Simulation summary

With r2SCAN, we obtain for Pb<sub>Mg</sub> in Al<sub>3</sub>Pt<sub>4</sub>MgCa<sub>2</sub> (space group P-4m2, tetragonal) (substituted fraction x = 1/4) a density of states within about 0.4 eV of the Fermi energy of 0.456 states/eV per atom.

With DD-RSH-CAM, we obtain for Au substituting for Cd (site 2 of 2) in Mg3Cd2HgS6 (space group Cm) (1 in 6) a theoretical largest spacing between adjacent energy levels near the Fermi level of 1.519 eV, a M<sub>tot</sub> per cell of 1 μ_B and a largest local magnetic moment (spin contribution) of 0.310 μ_B.

With TASK, we obtain for a thin (100)-oriented layer of In<sub>5</sub>Ti<sub>2</sub> (slab thickness of about 10 Å) (remark: doubtful: the cells may be in different spin or electronic states, so their differences needn't come from the stated change) an electron work function of 3.54 eV.

Calculations on Hf<sub>4</sub>C<sub>3</sub> (11-20) (space group R-3m, rhombohedral) (thickness t = 4.9 Å) with MACE-MPA-0 (machine-learned potential) yield a surface energy of 2.68 J m-2.

Calculations on Cu substituting for Mg (site 2 of 2) in Mg3Sc9O2 (space group P-3m1) (1 in 6) with r2SCAN yield an a of 6.342 Å, a c of 7.788 Å, a doped-site bond distance d<sub>avg</sub>, averaged over the 12 nearest neighbours of 3.144 Å and a lattice volume change on a per-atom basis of -2.372 %.

Calculations on Ge<sub>Al</sub> in AlGa<sub>4</sub>InSb<sub>6</sub> (space group Pm, monoclinic) (substituted fraction x = 1/4) with PBEsol+D3(BJ) (remark: doubtful: it includes the strain energy of another functional's geometry) yield a substitution energy E<sub>sub</sub> of 0.75 eV.

With PET-OMat-S (machine-learned potential), we obtain for Sb<sub>Ca</sub> (8-fold site) in IrCa<sub>4</sub>O<sub>6</sub> (space group R-3c, rhombohedral) (substituted fraction x = 1/16) a substitution energy E<sub>sub</sub> of 4.19 eV.

Calculations on W substituting for V in NaCaVO4 (space group Cmcm) (1 in 4) with r2SCAN yield a M<sub>tot</sub> per cell of 1 μ_B and a largest local magnetic moment (spin contribution) of 0.282 μ_B.

Calculations on a neutral Ca-on-Y antisite in SrCa2YSe4 (space group P2/m) (32-atom cell, from the pure elements) with AM05 (remark: doubtful: it includes the strain energy of another functional's geometry) yield a formation energy of -0.60 eV.

With r2SCAN, we obtain for MoW<sub>2</sub> (001) (space group Cmcm, orthorhombic) (thickness t = 11.1 Å) an electron work function of 4.68 eV.

Calculations on neutral Va<sub>Ga</sub> (site 1 of 3) in SnGa<sub>4</sub>Pt<sub>3</sub>Sr<sub>2</sub> (space group P-4m2, tetragonal) (simulation box of 30 atoms) with r2SCAN yield an average outward relaxation of the first-neighbor shell around the defect of 0.036 Å and a maximum atomic displacement in the host lattice of 0.073 Å.

Calculations on P<sub>As</sub> (site 1 of 2) in In<sub>4</sub>NAs<sub>3</sub> (space group Amm2, orthorhombic) (substituted fraction x = 1/12) with r²SCAN+rVV10 yield a density of states within about 0.4 eV of the Fermi energy of 0.148 states/eV per atom.

Calculations on Ga<sub>Mn</sub> in Bi<sub>2</sub>Mn<sub>2</sub>Ca (space group P-3m1, trigonal) (substituted fraction x = 1/12) with TM yield a theoretical electronic gap between occupied and empty levels of 0.000 eV.

Calculations on BaInAs (space group Pnma) with r2SCAN yield a density of states within about 0.4 eV of the Fermi energy of 0.178 states/eV per atom.

With PBEsol, we obtain for Sn<sub>2</sub>Pt<sub>2</sub>PdNi (space group Pm, monoclinic) a density of states within about 0.4 eV of the Fermi energy of 0.404 states/eV per atom.

Calculations on neutral Va<sub>Lu</sub> in Al<sub>2</sub>LuLaO<sub>6</sub> (space group Imm2, orthorhombic) (40-atom simulation cell, with respect to the elemental phases) with PBEsol yield a formation energy of 11.89 eV.